Calculated properties

Within r2SCAN+rVV10, Co-site Pt (site 5 of 8) in Co8NiAg in P3m1 (4.17% Pt substitution) is found to have a density of states within about 0.4 eV of the Fermi level of 0.698 states/eV per atom, a spin polarisation near the Fermi level of -62.66 %, a net spin moment of the cell of 44.41 μB and a largest spin moment on one atom of 1.987 μB.

Within DFT (PBEsol), In-site Zn in KInO2 in R-3m (on 1 of 7 sublattice sites) is found to have a calculated widest gap near the Fermi level of 2.165 eV and a calculated gap between filled and empty levels of 0.000 eV.

a (1 0 0)-oriented Zr6C2N surface in P42/mnm (10.8 Å thin film) was studied in HISS (remark: doubtful: it includes the strain energy of another functional's geometry), where its surface energy equals 2.58 J/m2.

a (11-20)-oriented YSc2Pd4Zn surface in R-3m (4.6 Å thin film) was studied in r2SCAN+SOC, where its work function equals 3.43 eV.

Within r2SCAN meta-GGA, a neutral interstitial H atom in Ta2W4Mo in R-3m (28-atom simulation cell, with respect to the elemental phases) is found to have a formation energy of 0.23 eV.

Within r2SCAN meta-GGA, LaAgGa2Al in I-4m2 is found to have a formation energy of -0.58 eV/atom.

A neutral vacancy on the N sublattice (next to 3 Hf and 3 V) in HfZr2V2N5 in R-3m (40-atom simulation cell, with respect to the elemental phases) was studied in MACE-MPA-0 (machine-learned potential), where its formation energy equals 2.50 eV.

Within HSE06 hybrid DFT, neutral antisite Ni on the Ti sublattice in TiNi5Si in P4/mmm (cell size N_atoms = 28) is found to have a density of states within about 0.4 eV of the Fermi level of 0.150 states/eV per atom, a spin polarisation near the Fermi level of -1.31 %, a net spin moment of the cell of 2.002 μB and a largest spin moment on one atom of 1.394 μB.

Within PET-OMat-S (machine-learned potential), a neutral vacancy on the Rh sublattice in SmRh in Pm-3m (Sm-rich case, periodic cell with 32 atoms) is found to have a formation energy of -0.13 eV.

Within r2SCAN meta-GGA, the (010) surface of Sr2AgGe2 in C2/m (9.3 Å film) is found to have a density of states within about 0.2 eV of the Fermi level of 0.507 states/eV per atom.

Within r2SCAN+D3(BJ), BaAgGa6 in P4/mmm (remark: doubtful: the average over energy may be far from the value at the Fermi level itself, and can even change the other way) is found to have a density of states within about 0.4 eV of the Fermi level of 0.290 states/eV per atom.

A neutral vacancy on the Fe sublattice in Mn5FeGe3 in P63/mcm (36-atom simulation cell, with respect to the elemental phases) was studied in SevenNet-l3i5 (machine-learned potential), where its formation energy equals -0.22 eV.

Within vdW-DF, LaPt4 in I4/mmm is found to have a volume of 20.5 Å³/atom.

a (0 1 0)-oriented Rb4IrO4 surface in C2/m (12.9 Å thin film) was studied in HSE03, where its ionization potential equals 3.74 eV.

Within mBEEF, Ge-site Fe in ilmenite-type zinc metagermanate in R-3 (on 1 of 8 sublattice sites) (remark: doubtful: it includes the strain energy of another functional's geometry) is found to have a substitution energy of 1.64 eV.

A neutral vacancy on the Te sublattice (site 4 of 5) in Mo3VS3Te5 in P1 (24-atom simulation cell, with respect to the elemental phases) was studied in SevenNet-0 (machine-learned potential) (remark: doubtful: it includes the strain energy of another functional's geometry), where its formation energy equals 1.82 eV.

Within HSEsol, neutral antisite Ca on the Rh sublattice in CaMg4Rh in Pmma (cell size N_atoms = 48) is found to have a density of states within about 0.4 eV of the Fermi level of 0.460 states/eV per atom.

Within DFT (PBEsol), a (11-20)-oriented CdInPSe surface in R3m (4.2 Å thin film) is found to have an electron affinity of 3.72 eV.

Within DFT (PBEsol), a (0001)-oriented film of Ir2In3 (roughly 11 Å in thickness, outermost In sites occupied by Zn) is found to have a work function of 4.39 eV.

AsSeCl in C2/m was studied in DFT-LDA, where its hole mass (harmonic mean over directions) equals 0.824 m_e.

Within r2SCAN meta-GGA, Ge-site Sb in Y5Ge3 in P63/mcm (on 1 of 12 sublattice sites) is found to have a density of states within about 0.4 eV of the Fermi level of 0.551 states/eV per atom.

Within PET-MAD-S 1.6 (machine-learned potential), Y2CuAs2 in P63/mmc is found to have a volume of 21.1 Å³/atom.

Within DFT (PBEsol), a (1 0 0)-oriented Ca2Ag3In2 surface in C2/m (15.3 Å thin film) is found to have a surface energy of 0.75 J/m2.

Within r2SCAN+SOC, substitutional Al in body-centered cubic tungsten (on 1 of 32 sublattice sites) is found to have a substitution energy of -0.01 eV.